Simulation summary

Within HSE06, C5H3BrO2 (space group Pna21) is found to have a computed band gap of 3.60 eV.

Within r²SCAN, triclinic Cu13Au2 (space group P-1) is found to have an electrons per atom (filled shells, Cu 3d) of 9.8, a band centre from the Fermi level (filled shells, Cu 3d) of -2.87 eV, an electrons per atom (filled shells, Au 5d) of 9.7 and a band centre from the Fermi level (filled shells, Au 5d) of -5.25 eV.

Within r2SCAN+rVV10, orthorhombic Sc5Sb4Te (space group Immm) is found to have an electrons per atom (filled shells, Te 5s) of 1.7, a band centre from the Fermi level (filled shells, Te 5s) of -12.62 eV, an electrons per atom (filled shells, Te 5p) of 4.7 and a band centre from the Fermi level (filled shells, Te 5p) of -4.25 eV.

Within r2SCAN+U+rVV10, trigonal CsNpVBr6 (space group P312) is found to have an electron density of states mass of 18 m_e, an effective density of conduction states at 300 K of 1.9e+21 per cm³, a distance to the next conduction band of its spin of 0.10 eV, a hole density of states mass of 15 m_e, an effective density of valence states at 300 K of 1.5e+21 per cm³ and a distance to the next valence band of its spin of 0.10 eV.